Q: What does r2SCAN+U, by a search for non-collinear orders give for Cu<sub>3</sub>FeGa<sub>2</sub>Rh<sub>2</sub>O<sub>9</sub> (P-6m2)?
A: The net moment μ<sub>net</sub> with unconstrained spin directions is 0.00 μB per formula unit.

Q: What does r2SCAN+U, by a search for non-collinear orders give for Ti<sub>3</sub>V<sub>10</sub>O<sub>16</sub> (R-3m)?
A: The net moment μ<sub>net</sub> with unconstrained spin directions is 0.00 μB per formula unit.

Q: What does r2SCAN, by a search for non-collinear orders give for Fe<sub>7</sub>Al<sub>27</sub>N<sub>34</sub> (C222)?
A: The net moment μ<sub>net</sub> with unconstrained spin directions is 1.58 μB per formula unit.

Task: estimate the r2SCAN, by a search for non-collinear orders result for KBa<sub>2</sub>SrCrTiRu<sub>2</sub>O<sub>12</sub> (P2<sub>1</sub>/m).
Answer: net moment μ<sub>net</sub> with unconstrained spin directions 0.00 μB per formula unit

Q: What does r2SCAN+U, by a search for non-collinear orders give for mullite-type Bi<sub>2</sub>Fe<sub>4</sub>O<sub>9</sub>?
A: The net moment μ<sub>net</sub> with unconstrained spin directions is 0.00 μB per formula unit.

Q: What does r2SCAN+U, by a search for non-collinear orders give for Fe<sub>2</sub>GeO<sub>5</sub> (Pbam)?
A: The net moment μ<sub>net</sub> with unconstrained spin directions is 0.00 μB per formula unit.

Task: estimate the r2SCAN, by a search for non-collinear orders result for Mn<sub>2</sub>CuAl (Fm-3m).
Answer: net moment μ<sub>net</sub> with unconstrained spin directions 4.73 μB per formula unit

Q: What does r2SCAN+U, by a search for non-collinear orders give for Ca<sub>5</sub>Cu<sub>6</sub>O<sub>12</sub> (P2/c)?
A: The net moment μ<sub>net</sub> with unconstrained spin directions is 0.00 μB per formula unit.

Task: estimate the r2SCAN, by a search for non-collinear orders result for Mn4Ge (I4/m).
Answer: net moment μ<sub>net</sub> with unconstrained spin directions 0.00 μB per formula unit

Task: estimate the r2SCAN+U, by a search for non-collinear orders result for Li8Mn3Ti4O15 (Cm).
Answer: net moment μ<sub>net</sub> with unconstrained spin directions 0.00 μB per formula unit

Task: estimate the r2SCAN+U, by a search for non-collinear orders result for LaCu<sub>3</sub>AlTc<sub>3</sub>O<sub>12</sub> (P2<sub>1</sub>/m).
Answer: net moment μ<sub>net</sub> with unconstrained spin directions 1.79 μB per formula unit

Q: What does r2SCAN, by a search for non-collinear orders give for Mg<sub>2</sub>Fe<sub>2</sub>SnRu<sub>2</sub>O<sub>12</sub> (C2/m)?
A: The net moment μ<sub>net</sub> with unconstrained spin directions is 0.00 μB per formula unit.

Q: What does r2SCAN, by a search for non-collinear orders give for La<sub>2</sub>Tc<sub>2</sub>O<sub>7</sub> (Fd-3m)?
A: The net moment μ<sub>net</sub> with unconstrained spin directions is 0.00 μB per formula unit.

Q: What does r2SCAN+U, by a search for non-collinear orders give for Ba<sub>2</sub>Fe<sub>6</sub>O<sub>11</sub> (P321)?
A: The net moment μ<sub>net</sub> with unconstrained spin directions is 0.00 μB per formula unit.

Task: estimate the r2SCAN, by a search for non-collinear orders result for Mn3Pt (P-4m2).
Answer: net moment μ<sub>net</sub> with unconstrained spin directions 0.00 μB per formula unit

Task: estimate the r2SCAN+U, by a search for non-collinear orders result for CuMoO<sub>2</sub> (R-3m).
Answer: net moment μ<sub>net</sub> with unconstrained spin directions 0.00 μB per formula unit

Task: estimate the r2SCAN+U, by a search for non-collinear orders result for CaMnFe4O8 (F-43m).
Answer: net moment μ<sub>net</sub> with unconstrained spin directions 15.00 μB per formula unit

Q: What does r2SCAN, by a search for non-collinear orders give for Mn<sub>5</sub>Pd<sub>3</sub> (Cmmm)?
A: The net moment μ<sub>net</sub> with unconstrained spin directions is 3.07 μB per formula unit.

Q: What does r2SCAN, by a search for non-collinear orders give for D019 Mn<sub>3</sub>Ge?
A: The net moment μ<sub>net</sub> with unconstrained spin directions is 0.00 μB per formula unit.

Task: estimate the r2SCAN+U, by a search for non-collinear orders result for AlMoO<sub>3</sub> (P6<sub>3</sub>/mmc).
Answer: net moment μ<sub>net</sub> with unconstrained spin directions 0.00 μB per formula unit

Task: estimate the r2SCAN, by a search for non-collinear orders result for L12 Mn<sub>3</sub>Ir (Pm-3m).
Answer: net moment μ<sub>net</sub> with unconstrained spin directions 0.00 μB per formula unit

Q: What does r2SCAN+U, by a search for non-collinear orders give for delafossite CuCrO<sub>2</sub>?
A: The net moment μ<sub>net</sub> with unconstrained spin directions is 0.00 μB per formula unit.

Q: What does LDA, by a search for non-collinear orders give for Mn3CdN (Pm-3m)?
A: The net moment μ<sub>net</sub> with unconstrained spin directions is 0.00 μB per formula unit.

Q: What does r2SCAN+rVV10, by a search for non-collinear orders give for K<sub>4</sub>LiBi<sub>11</sub>Fe<sub>12</sub>O<sub>38</sub> (F-43m)?
A: The net moment μ<sub>net</sub> with unconstrained spin directions is 0.00 μB per formula unit.